{"compound": "reaction Mo(N(CH3)2)4* → Mo(N(CH3)2)3* + N(CH3)2* on Si-terminated tetragonal MoSi2(112) precovered with 3.6 N(CH3)2 per nm²", "system": "1.65 nm² surface supercell", "method": "harmonic transition-state theory on optB88-vdW//rev-vdW-DF2", "remark": "the same calculation in rev-vdW-DF2 missed its lab check on clean surfaces' barriers; may be too fast, as any rise to the separated fragments isn't counted", "log10 of the forward rate constant in s⁻¹ at 200 °C": -4.2, "log10 of the forward rate constant in s⁻¹ at 300 °C": -1.5, "log10 of the forward rate constant in s⁻¹ at 400 °C": 0.4, "log10 of the reactive sticking probability at 300 °C, assuming no blocking by the layer": -12.0}